First-principles data

crystal, method, remark, log10 of the forward rate coefficient in s⁻¹ at 200 °C, log10 of the forward rate coefficient in s⁻¹ at 300 °C, log10 of the forward rate coefficient in s⁻¹ at 400 °C, "300 °C reverse rate constant per site at unit coverages, log10(k/s⁻¹)"
reaction MoH2(cyclo[CCHCHCHCH])(Cp)* → MoH2(Cp)* + cyclo[CCHCHCHCH]* on Mo(110), harmonic transition-state theory on RPBE//rev-vdW-DF2, -, 4.7, 6.1, 7.1, 5.5
CH2N* → CH2* + N* on Ru(10-11), harmonic transition-state theory on optB88-vdW//rev-vdW-DF2, the same calculation in rev-vdW-DF2 missed its lab check on barriers, 1.3, 3.4, 4.9, -1.5